According to MS-PBEl, ordered Mo₀.₅W₀.₅Ti₂Al₃ (Cm) (remark: doubtful: it includes the strain energy of another functional's geometry) has a mixing enthalpy with respect to Amm2 WTi₂Al₃ and Amm2 MoTi₂Al₃ of -0.050 meV per atom.